Simulation summary

formula, system, functional, remark, result
one Ir atom filling a single Ni vacancy 4.2 Å beneath the Al/Ni-terminated (110) facet of NiAl, -, rev-vdW-DF2, this method missed its lab check on pure metals, substitution energy of Ir for Ni relative to solid Ir and ferromagnetic bulk Ni -0.38 eV
tin replacing one host atom in the outermost plane of the palladium (111) surface, -, BEEF-vdW on rescaled rev-vdW-DF2 geometries, the same calculation in rev-vdW-DF2 missed its lab check on pure metals, Sn-for-Pd substitution energy vs. α-Sn(s) and Pd(s) -2.52 eV; energy of segregation from the corresponding site 4.5 Å deep to this site (negative if favorable) -0.26 eV
Nb_Ni defect 4.0 Å beneath the Ni/Si-terminated (111) surface of NiSi, axes b < a < c, RPBE on rescaled rev-vdW-DF2 geometries, the same calculation in rev-vdW-DF2 missed its lab check on pure metals, substitution energy of Nb for Ni relative to solid Nb and ferromagnetic bulk Ni 1.51 eV
oxygen replacing one molybdenum atom 2.4 Å beneath the silicon-terminated (10-11) face of hexagonal MoSi₂, O relaxes off the site, rev-vdW-DF2, "this method missed its lab check on pure metals; metastable, as the impurity lies over 1 eV lower away from the site", "substitution energy of O for Mo (O referenced to gas-phase H₂O minus H₂, Mo to solid Mo) 2.39 eV; energy of segregation from the corresponding site 4.6 Å deep to this site (negative if favorable) -0.63 eV"
C substituting for one Ti atom at a depth of 4.0 Å in Al-terminated Al₃Ti(110), C relaxes off the site, r2SCAN+rVV10 on rescaled rev-vdW-DF2 geometries, the same calculation in rev-vdW-DF2 missed its lab check on pure metals, "energy cost of replacing one titanium atom by carbon, relative to gaseous CH₄ less 2 H₂ and to solid titanium 4.62 eV"
P in place of one Pt atom 1.0 Å below the Si-terminated PtSi(011) surface, "axes b < a < c, P relaxes off the site", rev-vdW-DF2, this method missed its lab check on pure metals, "ΔE_sub (P from PH₃(g) − 3/2 H₂(g), Pt to Pt(s)) 1.10 eV; energy of segregation from the corresponding site 4.0 Å deep to this site (negative if favorable) -1.16 eV"
I in place of one Si atom 4.1 Å below the Si-terminated NbSi2(10-12) surface, -, BEEF-vdW on rescaled rev-vdW-DF2 geometries, the same calculation in rev-vdW-DF2 missed its lab check on pure metals, "substitution energy of I for Si (I referenced to gas-phase HI minus ½ H₂, Si to solid Si) 3.37 eV"
Si in place of one Ir atom 0.8 Å below the Si-terminated IrSi(011) surface, axes b < a < c, r2SCAN+rVV10 on rescaled rev-vdW-DF2 geometries, "the same calculation in rev-vdW-DF2 missed its lab check on pure metals; metastable, as the impurity lies lower away from the site", Si_Ir defect formation energy with chemical potentials from solid Si and solid Ir 1.03 eV
one Nb atom replacing one Si atom 0.6 Å under the Si-terminated (111) face of TiSi₂ in the C54 structure, axes a < b < c, r2SCAN+rVV10 on rescaled rev-vdW-DF2 geometries, the same calculation in rev-vdW-DF2 missed its lab check on pure metals; the clean surface is partly reconstructed, Nb_Si defect formation energy with chemical potentials from solid Nb and solid Si 1.92 eV; energy of segregation from the corresponding site 4.4 Å deep to this site (negative if favorable) 0.47 eV
substitutional Si at a lattice site 3.9 Å below the stepped Ru(10-15) surface, -, rev-vdW-DF2, this method missed its lab check on pure metals, Si_Ru defect formation energy with chemical potentials from solid Si and solid Ru -0.39 eV
As_W in W(100) (site depth 4.6 Å), -, RPBE on rescaled rev-vdW-DF2 geometries, the same calculation in rev-vdW-DF2 missed its lab check on pure metals, "ΔE_sub (As from AsH₃(g) − 3/2 H₂(g), W to W(s)) 1.82 eV"
Ti in place of one Al atom 2.2 Å below the Al/Rh-terminated RhAl(110) surface, -, rev-vdW-DF2, this method missed its lab check on pure metals, Ti_Al defect formation energy with chemical potentials from solid Ti and solid Al 0.11 eV; energy of segregation from the corresponding site 4.3 Å deep to this site (negative if favorable) -0.22 eV